Calculated properties

tetragonal TaZn₂ (I4/mmm) by PBEsol → transverse speed of sound in a polycrystal 2.473 km/s, elastic Debye temperature 334.4 K
MgNbCu4 (F-43m) by SevenNet-l3i5 (machine-learned potential) → lowest optical phonon at the zone centre (negative if imaginary) 75.34 cm⁻¹